gas-phase dissociative ionization e⁻ + EtCHO → CH3CHCHO + H⁺ + 2 e⁻, parent molecule: propanal by CCSD(T)//ωB97X-D3(BJ) => thermochemical threshold energy at 0 K 17.44 eV
BCl₂⁻ + H₂O⁺ ion-pair channel of gas-phase BCl₂(OH₂) under electron impact by PBE0-D3(BJ)//ωB97X-D3(BJ) (remark: not checked against measurements) => thermochemical threshold energy at 0 K 11.61 eV
CrO₂⁺ + O + 2e⁻ channel in electron ionization of gaseous CrO₃ by r2SCAN-D4//ωB97X-D3(BJ) (remark: not checked against measurements) => thermochemical threshold energy at 0 K 14.51 eV
gas-phase ion-pair formation e⁻ + LaEtCl2 → LaEtCl⁺ + Cl⁻ + e⁻ by ωB97M-V//ωB97X-D3(BJ) (remark: not checked against measurements) => thermochemical threshold energy at 0 K 7.07 eV
gas-phase ion-pair formation e⁻ + GeMe2I → GeMe2⁺ + I⁻ + e⁻ by CCSD(T)//ωB97X-D3(BJ) (remark: not checked against measurements) => thermochemical threshold energy at 0 K 6.85 eV
the gas-phase dissociative electron attachment e⁻ + W(CO)5(CNMe) → W(CO)5 + CNMe⁻ (as loosely held pieces), CNMe: methyl isocyanide by r2SCAN-D4//ωB97X-D3(BJ) (remark: not checked against measurements) => thermochemical threshold energy at 0 K 2.36 eV
gas-phase dissociative electron attachment e⁻ + SH(OiPr) → S(OiPr) + H⁻ by PBE0-D3(BJ)//ωB97X-D3(BJ) (remark: not checked against measurements) => thermochemical threshold energy at 0 K 2.52 eV
V(O)H⁺ + H + 2e⁻ channel in electron ionization of gaseous V(O)H₂ by PBE0-D3(BJ)//ωB97X-D3(BJ) (remark: not checked against measurements) => thermochemical threshold energy at 0 K 10.54 eV